Computed values

- a free-standing (001) film of 5 cation layers cut from polar orthorhombic (Pca21) ZrO2, polar axis c, bare, faces named by its polarization as cut: one-shot HSE06 on r2SCAN+rVV10 orbitals and geometries (remark: not checked against measurements; the film left that phase as it relaxed, and what it became depends on the search) surface excess energy per unit area relative to the parent crystal, averaged over both sides 1.378 J/m^2, excess energy over the monoclinic bulk crystal (space group P21/c) 521.4 meV per cation
- (2×2)-O/Ir(111) (¼ ML, fcc hollow) after adsorption of 15.7 F per nm², 1.02 nm² slab cell: r2SCAN+rVV10 (remark: a rebuilt layer, which a real surface needn't reach) mean Bader charge before modification of surface Ir bonded to 1 F of the added atoms 0.16 e, final-state mean Bader charge of surface iridium bonded to 1 added F 0.43 e, mean length of the intact back bonds to Ir, O before the modification (surface Ir bonded to 1 F of the added atoms) 2.687 Å, mean length of the intact back bonds to Ir, O after the modification (surface Ir bonded to 1 F of the added atoms) 2.663 Å
- amorphous gallium-zinc oxide (2:1 Ga:Zn), O atom (neighbours Ga at 1.85 Å (which has 5 O), Zn at 1.88 Å (4 O), Zn at 1.95 Å (4 O)), pristine structure from quench run 7: r2SCAN ΔSCF (remark: not checked against measurements; a learned potential made the glass) core-electron binding energy shift ΔCEBE of O 1s from the O mean in the defect-free film -0.82 eV
- initially bare InP(110), after adsorbing 2.0 O per nm², reaction O(g) → O(surface), 1.47 nm² cell: HSE06//r2SCAN+rVV10 (remark: r2SCAN+rVV10 missed its lab check on metals; a rebuilt layer, which a real surface needn't reach) cumulative average reaction energy up to this coverage, starting from zero -5.37 eV
- the third intermediate in the aqueous cleavage of the Si-O bond of SiF3-OAl(OH)3⁻ (a cluster model of a silicate of Al) by OH⁻, 3 further explicit waters, etchant at 1 mol/L, associative path; at this point: adduct: B3LYP-D4/C-PCM (remark: continuum solvation is poor at so high a charge) distance between the central Si and the leaving O 1.776 Å
- a single Pd adatom at an A step (with a square microfacet) of Hf(0001): RPBE (remark: the same calculation in r2SCAN+rVV10 missed its lab check on metal adatoms; the slab's magnetism may be an artefact) adsorption energy at the base of the step, with respect to an isolated atom (negative means binding) -4.863 eV
- reaction Rh(C2H4)2(acac)* → Rh(C2H4)2* + acac* on Rh(211) precovered with 11.2 B per nm², 1.78 nm² cell, acac: acetylacetonate: harmonic transition-state theory on r2SCAN+rVV10//rev-vdW-DF2 (remark: the same calculation in rev-vdW-DF2 missed its lab check on clean surfaces' barriers; the slab's lower magnetic state isn't used; may be too fast, as any rise to the separated fragments isn't counted) log₁₀ of the forward rate constant kf (s⁻¹) at 200 °C 8.3, log₁₀ of the forward rate constant kf (s⁻¹) at 300 °C 9.2, log₁₀ of the forward rate constant kf (s⁻¹) at 400 °C 9.8
- SiC in No. 216, substitutional P on the C site at the C-core 90° Shockley partial, Burgers vector 1/6⟨112⟩, line along ⟨110⟩, glide plane (111), core structure: glide set, with the double-period reconstruction, one defect per 12.3 Å of line: DFT (r2SCAN) (remark: this method missed its lab check in Si) segregation energy to the dislocation for charge state +1, sign chosen so that positive means attraction 1.78 eV
- amorphous gallium-zinc oxide (1:5 Ga:Zn), Zn atom (neighbours O at 1.96, 1.97 and 2.22 Å; nearest metal Zn at 2.60 Å; 2.19 Å from the defect) with the most spin in its sphere at an O vacancy holding one H (charge 0; as H on metal; the missing O was bonded to 4 Zn; nearest metals Zn at 1.9 Å, Zn at 1.9 Å, Zn at 2.2 Å, Zn at 2.7 Å and Zn at 2.9 Å): LAK on r2SCAN geometries (remark: not checked against measurements; a learned potential made the glass; it may ionize in a larger cell; the isotropic part lacks core polarization; this form is never the stable one in HSE06) ⁶⁷Zn isotropic hyperfine parameter A_iso 350 MHz, smallest-magnitude ⁶⁷Zn A-tensor principal component 338 MHz, intermediate-magnitude ⁶⁷Zn A-tensor principal component 342 MHz, zinc-67 principal hyperfine parameter A of largest magnitude 370 MHz
- amorphous In-Ga-Zn oxide (In:Ga:Zn = 3:1:1), In atom (neighbours O at 2.10, 2.14, 2.17, 2.19, 2.35 and 2.43 Å; nearest metal Ga at 2.87 Å; 2.62 Å from the defect) at interstitial H (charge +1; as a hydroxyl; nearest metals Zn at 2.3 Å, In at 2.6 Å, In at 2.6 Å, In at 2.6 Å and In at 3.0 Å): HSE06 on r2SCAN geometries (remark: such values missed their lab check, which had only other elements; a learned potential made the glass; the structure isn't a minimum in HSE06; includes a lasting rearrangement of the glass) ¹¹⁵In C_Q -250 MHz, ηQ 0.69
- monoclinic HfO2, lutetium-vacancy pair (Lu_Hf–V_O), most favourable atomic arrangement for each defect charge: hybrid DFT (HSE06) (remark: not checked against measurements) variation in defect formation energy with Fermi level at the top of the valence band, charge state +1, isotropic volume change of -1.5% 65 meV, variation in defect formation energy with Fermi level at the top of the valence band, charge state +1, isotropic volume change of +1.5% -78 meV, formation enthalpy change of the defect in charge state +1 with -2% equibiaxial strain in the (001) plane, Fermi energy at the valence-band edge 15 meV, formation enthalpy change of the defect in charge state +1 with +2% equibiaxial strain in the (001) plane, Fermi energy at the valence-band edge -124 meV, formation energy relative to the unstrained crystal at -1% strain under [100] uniaxial stress, charge +1, Fermi energy at the valence band edge -4 meV, formation energy relative to the unstrained crystal at +1% strain under [100] uniaxial stress, charge +1, Fermi energy at the valence band edge -2 meV
- Ru in No. 225, under (111)[-1-12] shear, all other stress components relaxed: DFT (r2SCAN) (remark: past the first instability in r2SCAN) Ru–Ru distance for the most elongated Ru–Ru neighbor pair under 10.5% shear strain 2.756 Å, Ru–Ru distance for the most elongated Ru–Ru neighbor pair under 14% shear strain 2.792 Å, Ru–Ru distance for the most elongated Ru–Ru neighbor pair under 17.5% shear strain 2.832 Å, Ru–Ru distance for the most elongated Ru–Ru neighbor pair under 21% shear strain 2.878 Å, Ru–Ru distance for the most elongated Ru–Ru neighbor pair under 24.5% shear strain 2.927 Å, Ru–Ru distance for the most elongated Ru–Ru neighbor pair under 26.2% shear strain 2.953 Å
- bixbyite In2O3 in Ia-3, Zn on In's site next to Zr on In's site, in its lowest form at each charge: HSEsol (remark: not checked against measurements) V_rel (q = +1, EF = VBM) -3.2 Å3, defect relaxation volume in charge state +1 at EF = E_CBM 2.3 Å3
- atomic H adsorbed on Si-terminated C54-TiSi2(111) precovered with 1.7 C6H6 per nm², slab cell with a surface area of 1.82 nm²: rev-vdW-DF2 shortest H-Si distance (adsorbate H, surface Si) 1.64 Å, shortest H-Ti distance (adsorbate H, surface Ti) 1.93 Å
- amorphous oxide with a metal composition of In:Ga:Zn = 2:3:1, O atom (bonded to 1 In, 1 Ga and 1 Zn; 2.88 Å from the defect) at an O vacancy holding one H (charge -1; as H on metal; the missing O was bonded to 1 In, 2 Ga and 1 Zn; nearest metals Ga at 1.6 Å, Ga at 1.8 Å, Zn at 2.5 Å, In at 2.8 Å and Ga at 3.3 Å): DFT (r2SCAN) (remark: such values missed their lab check; a learned potential made the glass; metals trap two of the electrons, and in HSE06 such forms are almost never as stable as charge +1) ¹⁷O QCC (C_Q) -5.22 MHz, ηQ 0.70
- Co in No. 225, unsupported Ø 0.47 nm nanowire with [111] axial orientation, made, 10-atom repeat unit: DFT-PBEsol (remark: this method missed its lab check on elements' work functions; partly reconstructed from the ideal cut) work function 4.27 eV